Computed values

Task: estimate the r2SCAN + SOC result for BaTe in Pm-3m.
Answer: spin-orbit-induced spin splitting in the valence band 0.00 meV, valence-band spin-splitting constant 0.00 eV Å, conduction-band spin splitting 0.00 meV and spin-splitting coefficient αCB 0.00 eV Å